Compound & Case & Method & Remark & Result \\
\hline
solid Ru(C11H18)(cod) (C11H18 has SMILES C=C(CC(C)=C([CH2-])C)[C-](C)C) & 4 formula units per primitive cell of the P21/c molecular crystal & rev-vdW-DF2 & - & dens. 1.528 g cm⁻³; lattice repeat distance along the unique axis 11.528 Å \\
amorphous HfO$_{2}$ with 6.7 OH/nm² & bis(ethylcyclopentadienyl)ruthenium adsorbed on a full inhibitor layer of butylphosphonic acid (bound by BuPO3H2 + OH* → PC4H10O3* + H2O; 3.3 per nm²), less one molecule per cell,, A = 1.19 nm², P = 10 Pa & transition-state theory on ωB97M-V//r2SCAN+rVV10 & not checked against measurements; one patch of a glass that a learned potential made; with estimated vibrations & common logarithm of the fraction of sites occupied by the intact molecule at equilibrium at 250 °C, disregarding reactions -0.8 \\
amorphous In-Ga-Zn oxide (In:Ga:Zn = 5:1:3) & In atom (neighbours O at 2.13, 2.18, 2.19, 2.20 and 2.60 Å; nearest metal Zn at 3.06 Å; 2.04 Å from the defect) with the most spin in its sphere at an O vacancy holding one H (charge 0; as H on metal; the missing O was bonded to 2 In, 1 Ga and 1 Zn; nearest metals In at 2.0 Å, In at 2.0 Å, In at 2.6 Å, In at 3.3 Å and Ga at 3.5 Å) & HSE06 on r2SCAN geometries & not checked against measurements; a learned potential made the glass; the structure isn't a minimum in HSE06; it may ionize in a larger cell; this method's Ga and In couplings were 30 to 70% too small in two measured radicals; the isotropic part lacks core polarization; this form is never the stable one in HSE06 & ¹¹⁵In isotropic hyperfine coupling constant 3136 MHz; principal ¹¹⁵In hyperfine coupling constant of least magnitude 3082 MHz; ¹¹⁵In A-tensor principal value (middle by absolute value) 3085 MHz; largest-magnitude eigenvalue of the In-115 hyperfine matrix 3242 MHz \\
gas-phase ion-pair formation e⁻ + TaF5(thf) → TaF4(thf)⁺ + F⁻ + e⁻ & thf: tetrahydrofuran & PBE0-D3(BJ)//ωB97X-D3(BJ) & not checked against measurements & 0 K thermochemical threshold energy 8.94 eV \\
pristine Mo(110) & reaction C4H10O3P* → C4H10O2P* + O* at a full inhibitor layer of butylphosphonic acid (bound by BuPO3H2 → PC4H10O3* + ½ H2; 5.9 per nm²), lateral cell area: 1.54 nm² & r2SCAN+rVV10 & a structure isn't fully relaxed; other bonds change too & d$_{TS}$(P–O) of the bond cleaved in the reaction 2.20 Å; TS imaginary frequency (lower bound) 376 cm^-1; ZPE correction to E$_{a}$ -0.06 eV \\
the gas-phase dissociation Mn(O2CH) → Mn + O2CH & - & CCSD(T)//ωB97X-D3(BJ) & not checked against measurements & BDE at 0 K 3.95 eV \\
an O vacancy near the interface of nitrided SiO2 on the polar faces of 4H-SiC & 5.4 Å into the amorphous SiO2 from interface 2, the C face, (000-1), of 4H-SiC against nitrided SiO2, at a site bonded to 2 Si & hybrid DFT (HSE06) & one site in one model; this method missed its lab check & Fermi contact coupling of 29Si at the atom carrying the most spin, charge state +1 -1126.3 MHz \\
orthorhombic (Pca2_1) ZrO$_{2}$(001) ferroelectric capacitor with Al(111) electrodes at zero bias & 8 cation planes thick, fcc Al strained to fit the film, abrupt single-domain model, polarization counted from cubic fluorite, at the interface that the polarization points away from & r2SCAN+rVV10 & not checked against measurements; the electrode is strained by up to 6.5% & areal density of O(film)–Al(electrode) contacts 7.5 per nm²; length of the shortest contact between oxygen in the film and aluminum in the electrode 1.78 Å; average O(film)–Al(electrode) contact distance 1.78 Å; areal density of Zr(film)–Al(electrode) contacts 22.5 per nm²; length of the shortest contact between zirconium in the film and aluminum in the electrode 3.42 Å; average Zr(film)–Al(electrode) contact distance 3.49 Å \\
initially clean (100) surface of MgO after 5.7 O per nm² have each been replaced by 2 Br & removal of one surface atom as MgBr2(g), lateral cell area of 1.41 nm² & HSE06//r2SCAN+rVV10 & not checked against measurements; a rebuilt layer, which a real surface needn't reach; an upper bound & ΔE$_{rem}$ (minimum over sites found, any ligands supplied by the surface) 1.68 eV \\
self-standing TiO$_{2}$(111) film of 3 cationic layers derived from the bulk brookite structure & hkl relative to a 9.2 Å × 5.4 Å × 5.1 Å cell, unpassivated & one-shot HSE06 on r2SCAN+rVV10 orbitals and geometries & not checked against measurements & surface energy γ (mean of both faces) 0.85 J/m2 \\
the first transition state in the aqueous cleavage of the Si-N bond of Si(NH2)2F-NHSiH3 (a cluster model of silicon nitride) by HF with HCl & 3 further explicit waters, etchant at 1 mol/L, its parts already together, associative path; at this point: Si-F forms and H transfer & B3LYP-D4/C-PCM & - & distance between the central Si and the leaving N 1.689 Å; imaginary frequency magnitude 133 cm^-1; d(Si–F) of the forming bond 2.560 Å; ∠(incoming group···central atom–leaving group) 80 ° \\
amorphous Si3N4 with 4.3 NH2 and 4.3 NH per nm² & reaction [C2H2N3]* + HfCp(NMe2)3 → NMe2* + [C2H2N3]Hf(C5H5)(NMe2)2 (HfCp(NMe2)3 = (cyclopentadienyl)tris(dimethylamido)hafnium) at a full inhibitor layer of 1,2,4-triazole (bound by triazole + NH2* → C2H2N3* + NH3; 3.4 per nm²), 1.16 nm² cell, gas at 10 Pa & transition-state theory on rev-vdW-DF2//r2SCAN+rVV10 & not checked against measurements; from a constrained structure, not a true saddle; its edge-sharing tetrahedra may be unusually reactive; one patch of a glass that a learned potential made; the separated products may be too high; the slab has a lower form; with estimated vibrations & log10(net TOF / s⁻¹) at 150 °C, without competing reactions -10.7; log10(net TOF / s⁻¹) at 250 °C, without competing reactions -9.4; log10(net TOF / s⁻¹) at 350 °C, without competing reactions -8.5 \\
non-crystalline HfAl$_{2}$O$_{5}$ & one H2O molecule, at rest in the lowest-energy site of one cell, centered 1.98 Å from the nearest atom of the pristine glass, shortest contact H–O 1.50 Å & r2SCAN+rVV10 & a learned potential made the glass; for the intact gas, which may also react with the glass & QTAIM charge of the molecule -0.08 e; largest bond distance within the molecule 1.014 Å; displacement of the most displaced atom of the amorphous host 0.52 Å; deformation energy of the glass 1.30 eV \\
amorphous mixed oxide of indium, gallium and zinc in the atomic proportions 10:1:1 & In atom (bonded to 5 O; 2.86 Å from the defect) at interstitial H (charge +1; as a hydroxyl; nearest metals Zn at 2.4 Å, In at 2.6 Å, Ga at 2.6 Å, In at 2.7 Å and In at 2.8 Å) & HSE06 on r2SCAN geometries & such values missed their lab check, which had only other elements; a learned potential made the glass & ¹¹⁵In quadrupolar coupling constant C_Q 253 MHz \\
wurtzite ZnO with Mg on 25% of the cation sites, with the dopants filling adjacent basal planes in turn & stress-free, Zn36Mg12O48 cell & hybrid DFT (HSE06) & not checked against measurements & longitudinal wave velocity along the c axis at constant electric displacement 6.75 km s⁻¹ \\
amorphous mixed oxide of indium, gallium and zinc in the atomic proportions 2:1:3 & Zn atom (neighbours O at 1.87, 1.88 and 1.96 Å; nearest metal Ga at 2.96 Å; 2.08 Å from the defect) at an O vacancy (charge +1; the missing O was bonded to 2 In and 2 Zn; nearest metals In at 1.9 Å, Zn at 2.1 Å, In at 2.4 Å, Zn at 2.5 Å and Zn at 3.5 Å) & DFT (r2SCAN) & a learned potential made the glass; this form is never the stable one in HSE06 & s-projected atomic spin population (PAW sphere) 0.006 electrons; p component of the local spin magnetization in the PAW sphere 0.017 electrons; d spin density integrated over the atom's PAW sphere 0.019 electrons \\